crystal; symmetry; system; functional; remark; result
ordered Hg0.75Zn0.25Te; Pm, monoclinic; -; GGA-PBEsol; -; Debye temperature from elastic constants 148.9 K
Mg2BiN3; Cmc21; -; evGW@r2SCAN; -; calculated E_gap 1.68 eV
2H-gallium monoarsenide; -; +2.25% shear strain between [0001] and [11-20]; r²SCAN; -; "elastic strain energy 1.382 meV per atom; τ 0.865 GPa"
Pt-Co-Pd compound PtCo4Pd; P2/m, monoclinic; on the lattice of MnCo4Pd; optB88-vdW; -; magnetic moment per atom 1.21 Bohr magnetons per atom
Mo-Al compound MoAl5; P6322, hexagonal; -; GGA-PBEsol; without LO-TO splitting; highest optical phonon frequency at Γ 410 cm-1
CdSb2 (cadmium antimonide); I4122, tetragonal; -; GGA-PBEsol; -; "stiffness matrix element C33 64.39 GPa; stiffness matrix element C44 23.81 GPa; Poisson's ratio (Voigt–Reuss–Hill average) 0.323"
Sc-Mn-Au compound ScMnAu4; P4/mmm, tetragonal; -; LDA; -; magnetic moment per atom 0.63 Bohr magnetons per atom
MgV2S6 (magnesium vanadium sulfide); C2/m, monoclinic; -1.5% biaxial strain in the (001) plane; SOGGA11-X; -; calculated lowest direct band-gap energy E_dir 3.315 eV